First-principles data

According to DFT-HSE06, In2MgSiN4 [I-42m] has a calculated E_gap of 2.4 eV. According to DD-RSH-CAM, MgLu2SnO6 [R-3] (on the lattice of MgLa2SnO6) has a calculated E_gap of 6.5 eV. At the HISS level, Mo3W5 [P-4m2] shows a calculated E_gap of 0.0 eV. At the HSE03+SOC level, calcium monophosphide [P-62m] shows a calculated E_gap of 0.8 eV. At the HISS level, Lu2PdAl6 [P-3m1] shows a calculated E_gap of 0.0 eV. According to DFT-HSE06, AuKS [Cmcm] has a calculated E_gap of 3.0 eV. At the DD-r2SCANH level, MoMgN2 [P6_3/mmc] (uniaxial strain ε = +0.8% along [11-20]) shows a calculated E_gap of 1.2 eV. At the DFT-HSE06 level, GaRh2Hf [Immm] shows a calculated E_gap of 0.0 eV. Experimentally, AgF (Fm-3m) has a band gap of 2.8 eV. According to DFT-HSE06, silver fluoride [P6_3/mmc] (remark: doubtful: it relaxed to a cell whose proportions differ from the given one's by over 8%) has a calculated E_gap of 1.6 eV. At the Hartree-Fock level, Al2Cu2SeSTe2 [C2] (uniaxial strain ε = +1.5% along [010]) shows a calculated E_gap of 7.8 eV. Experimentally, GaSe (ε, P-6m2) has a band gap of 1.97 eV (single crystal, 300 K, indirect, extrapolated to zero pressure from high-pressure data, optical absorption). According to GW (G0W0 from r2SCAN), gallium selenide [Pnnm] has a calculated E_gap of 2.3 eV. At the HSEsol level, Ti2Hf2C [P-3m1] shows a calculated E_gap of 0.0 eV.